formula; symmetry; case; functional; result
Ta3MoCo2; Fmm2; (110) surface, 4.2 Å film; DFT (PBEsol); surface energy 3.06 J m-2
IrPtGeSi; Pmn2_1; (100) facet, 3.6 Å film; DFT (PBEsol); electron work function 4.76 eV
HfTi3N4; C2/m; (010) surface, 6.1 Å film; DFT (PBEsol); surface energy 3.03 J m-2
Ruddlesden–Popper Sr3Ti2O7; I4/mmm; neutral Ti vacancy defect (VTi), 24-atom cell, from the pure elements; SevenNet-l3i5 (machine-learned potential); formation enthalpy 14.68 eV